Task: estimate the DFT (PBEsol) result for alpha-cristobalite SiO2 [P41212] (+1.5% biaxial strain in the (001) plane) (remark: doubtful).
Answer: lowest optical phonon at the zone centre (negative if imaginary) 22.90 cm⁻¹

Q: What does r²SCAN+rVV10 give for MgCdHgTe3 [P3m1]?
A: The lowest optical phonon at the zone centre (negative if imaginary) is 20.78 cm⁻¹.

Q: What does rigid-ion Morse (force field) give for BaSrZr2O6 [R3m] (remark: doubtful)?
A: The lowest optical phonon at the zone centre (negative if imaginary) is -68.05 cm⁻¹.

Q: What does PBE+D3(BJ) give for B2NP [P-6m2] (at 2 GPa)?
A: The lowest optical phonon at the zone centre (negative if imaginary) is -264.5 cm⁻¹.

Q: What does DFT (r2SCAN) give for spinel MnIn2O4 (under biaxial strain of +1.5% in the (001) plane)?
A: The lowest optical phonon at the zone centre (negative if imaginary) is 80.76 cm⁻¹.

Q: What does optB88-vdW give for SrCd2As2 [P-3m1] (under uniaxial strain of +3% in the [1-100] direction) (remark: doubtful: the differences between the cells may be largely numerical noise or rounding)?
A: The lowest optical phonon at the zone centre (negative if imaginary) is 59.71 cm⁻¹.

Q: What does MACE-MPA-0 (machine-learned potential) give for Li6HgCl8 [Fm-3m]?
A: The lowest optical phonon at the zone centre (negative if imaginary) is 56.04 cm⁻¹.

Q: What does PET-OMAD-S (machine-learned potential) give for SiMoO5 [Amm2]?
A: The lowest optical phonon at the zone centre (negative if imaginary) is 123.0 cm⁻¹.

Task: estimate the PET-OMat-S (machine-learned potential) result for Pt3Ni5Si8 [Cm].
Answer: lowest optical phonon at the zone centre (negative if imaginary) 77.23 cm⁻¹

Task: estimate the DFT (r2SCAN) result for GeSi5N8 [Pm] (under biaxial strain of -2.4% in the (100) plane).
Answer: lowest optical phonon at the zone centre (negative if imaginary) 158.4 cm⁻¹, mean electronic relative permittivity 4.083 and long-wavelength refractive index (mean over directions) 2.021

Q: What does DFT (r2SCAN) give for Zn3SeTe2 [I-4m2]?
A: The lowest optical phonon at the zone centre (negative if imaginary) is 55.33 cm⁻¹.

Task: estimate the PBE+D3(BJ) result for MoSSe [P63mc] (under uniaxial strain of +1.6% in the [1-100] direction).
Answer: lowest optical phonon at the zone centre (negative if imaginary) 32.20 cm⁻¹

Task: estimate the MACE-MPA-0 (machine-learned potential) result for Ag6ScAl5O12 [P-31m].
Answer: lowest optical phonon at the zone centre (negative if imaginary) 62.86 cm⁻¹

Q: What does MACE-MPA-0 (machine-learned potential) give for TiTaWAl9 [Fmm2]?
A: The lowest optical phonon at the zone centre (negative if imaginary) is 81.48 cm⁻¹.

Q: What does DFT (PBEsol) give for SiGeO4 [Cmmm]?
A: The lowest optical phonon at the zone centre (negative if imaginary) is 181.5 cm⁻¹, the mean electronic relative permittivity is 3.886 and the long-wavelength refractive index (mean over directions) is 1.971.

Q: What does GFN1-xTB (tight binding) give for W3MoS8 [P-6m2] (under uniaxial strain of -0.5% in the [1-100] direction)?
A: The lowest optical phonon at the zone centre (negative if imaginary) is 15.11 cm⁻¹.